Simulation summary

r²SCAN+rVV10 run on a shorted capacitor of polar (Pca21) Hf0.5Zr0.5O2 (001) between RhAl(110) electrodes, 8 cation planes thick, ordered alloy, CsCl-type RhAl strained to fit the film, abrupt single-domain model, polarization counted from cubic fluorite, polarized from bottom to top, with one O vacancy in the outermost layer at the bottom interface, one per 79 Å², neutral cell, planes counted from the interface that the polarization points away from (remark: not checked against measurements) finished: DOS(E_F) of cation plane 1 = 0.046 per eV per cation, DOS(E_F) of cation plane 2 = 0.0019 per eV per cation, DOS(E_F) of cation plane 3 = 0.00018 per eV per cation, DOS(E_F) of cation plane 4 = 1.4e-05 per eV per cation, DOS(E_F) of cation plane 5 = 3.1e-05 per eV per cation, DOS(E_F) of cation plane 6 = 0.00037 per eV per cation
r²SCAN+rVV10 run on RhAl(001)/BaTiO3(001)/RhAl(001) capacitor (P4mm film, Rh-terminated electrodes) under short-circuit boundary conditions, thickness 17 cation planes, terminated by BaO, RhAl in the CsCl structure strained to match the ferroelectric, abrupt junctions, single-domain state, plane 1 at the interface that P points away from (remark: not checked against measurements; the electrode is strained by up to 5.7%) finished: DOS(E_F) of cation plane 1 = 0.034 per eV per cation, DOS(E_F) of cation plane 2 = 0.019 per eV per cation, DOS(E_F) of cation plane 3 = 0.00038 per eV per cation, DOS(E_F) of cation plane 4 = 0.0011 per eV per cation, DOS(E_F) of cation plane 5 = 9.4e-06 per eV per cation, DOS(E_F) of cation plane 6 = 8.2e-05 per eV per cation